First-principles data

1. tetragonal NbAl3 (I4/mmm), interstitial He diffusion, at the highest saddle for diffusion within the (001) plane, He next to 3 Al and 1 Nb: r2SCAN meta-GGA lower local-mode energy ħω_⊥ of helium transverse to the path (frozen host) 56 meV, vibrational quantum of He for the higher of two modes orthogonal to the reaction coordinate (rigid host) 63 meV
2. Mo3Si (Pm-3n), interstitial He, another low site, He next to 3 Mo and 1 Si, 1.66 Å from the nearest ideal Si site: r2SCAN meta-GGA lowest of the three local vibrational mode energies of He (host atoms fixed) 50 meV, second-lowest of the three local vibrational mode energies of He (host atoms fixed) 65 meV, energy of the highest of the three local vibrational modes of He in a frozen host lattice 88 meV
3. tetragonal Ru2Al3 (I4/mmm), He_i, most stable site, He next to 2 Ru: r2SCAN meta-GGA lowest of the three local vibrational mode energies of He (host atoms fixed) 40 meV, second-lowest of the three local vibrational mode energies of He (host atoms fixed) 40 meV, energy of the highest of the three local vibrational modes of He in a frozen host lattice 119 meV